YPt2Al [Pnma, No. 62] | r²SCAN | reflectivity at 450 nm 52 % | reflectivity at 550 nm 54 % | reflectivity at 633 nm 54 % | reflectivity at 650 nm 53 %
pyrochlore Ce2Ti2O7 | HSE06 | calculated direct band gap 2.27 eV
Y2HfFe9 [R-3m, No. 166] | r²SCAN | average Bader volume of Y 14.8 Å3 | average Bader volume of Hf 15.9 Å3 | average Bader volume of Fe 15.1 Å3
CuZn2GaS4 [I-42m, No. 121] | r²SCAN | splitting of the top two valence bands 0.02 eV
RbTiBr3 [P-1, No. 2] | r2SCAN+U+rVV10 | average Bader volume of Rb 29.7 Å3 | average Bader volume of Ti 12.2 Å3 | average Bader volume of Br 37.4 Å3
BaAgP [P213, No. 198] | r2SCAN+rVV10 | mean Bader charge on barium atoms 1.29 e | mean Bader charge on silver atoms -0.16 e | mean Bader charge on phosphorus atoms -1.14 e
RhPtZn2 [Fm-3m, No. 225] | r²SCAN | elastic constant C11 267 GPa | elastic constant C12 167 GPa | elastic constant C44 108 GPa
Sr2PdCu3Ga4 [P-4m2, No. 115] | r²SCAN | worst-axis ρ_0λ 23.4 ×10⁻¹⁶ Ω m²